First-principles data

According to GGA-PBEsol, the Se_S defect (6-fold site) in Ta3S4 (space group P6_3/m, No. 176) (1 in every 16 substituted) has a substitution energy E_sub of 0.94 eV.
At the PET-OMat-S (machine-learned potential) level, the Ti_W defect in TaW2 (space group I4/mmm, No. 139) (1 in every 18 substituted) shows a substitution energy E_sub of 0.25 eV.
At the r2SCAN meta-GGA level, the Sn_Mg defect (next to 10 Mg and 2 Ni) in Mg5Ni (space group P-62m, No. 189) (1 in every 30 substituted) (remark: doubtful) shows a substitution energy E_sub of -0.57 eV.
At the DFT-LDA level, the Li_Ge defect (site 1 of 3) in Sn2Ge3S2Se3 (space group Cm, No. 8) (1 in every 9 substituted) (remark: doubtful: it includes the strain energy of another functional's geometry) shows a substitution energy E_sub of -1.71 eV.
At the r2SCAN+SOC level, the Si_Al defect in Sr2PdZnAl6 (space group R-3, No. 148) (1 in every 24 substituted) (remark: doubtful: it includes the strain energy of another functional's geometry) shows a substitution energy E_sub of 0.51 eV.
At the PET-MAD-S 1.6 (machine-learned potential) level, the Ge_Ga defect in In2GaP2Sb (space group Imm2, No. 44) (1 in every 5 substituted) shows a substitution energy E_sub of 0.90 eV.
At the r2SCAN meta-GGA level, the Al_Ga defect in Ti4GaN2 (space group Cmcm, No. 63) (1 in every 6 substituted) shows a substitution energy E_sub of 0.61 eV.
According to HSE06 hybrid DFT, Pb substituting for Sn in CdSnPSb (space group P1) (1 in 10) has a substitution energy E_sub of 0.60 eV.
According to HSE06 hybrid DFT, the Sb_Te defect (site 1 of 3) in Cd6STe5 (space group C222, No. 21) (1 in every 20 substituted) (remark: doubtful: it includes the strain energy of another functional's geometry) has a substitution energy E_sub of 1.95 eV.
According to r2SCAN meta-GGA, the In_Hg defect in HgZn3S4 (space group P-43m, No. 215) (1 in every 4 substituted) has a substitution energy E_sub of 0.20 eV.
At the SevenNet-0+D3(BJ) (machine-learned potential) level, Pt substituting for Ag in AgCN4H4 (space group P-1) (1 in 4) shows a substitution energy E_sub of 0.72 eV.
According to HSE06 hybrid DFT, the Ti_Sc defect in ScNi2AsO6 (space group R3, No. 146) (1 in every 4 substituted) (remark: doubtful: it includes the strain energy of another functional's geometry) has a substitution energy E_sub of 1.85 eV.
According to PET-OMAD-S (machine-learned potential), the Pt_Cu defect in AgCu2Ga2 (space group P4/mbm, No. 127) (1 in every 12 substituted) has a substitution energy E_sub of -1.18 eV.
According to GGA-PBEsol, the Cu_Pd defect in YPdZnGe2 (space group I-4m2, No. 119) (1 in every 5 substituted) has a substitution energy E_sub of 1.06 eV.
According to r2SCAN+rVV10+SOC, the As_Sb defect (3-fold site) in InSb2Se3 (space group P-3m1, No. 164) (1 in every 12 substituted) (remark: doubtful: it includes the strain energy of another functional's geometry) has a substitution energy E_sub of -0.10 eV.
According to r2SCAN+rVV10, Al substituting for Hg (site 2 of 2) in Hg2SnSiAs4 (space group I-4) (1 in 8) has a substitution energy E_sub of -0.30 eV.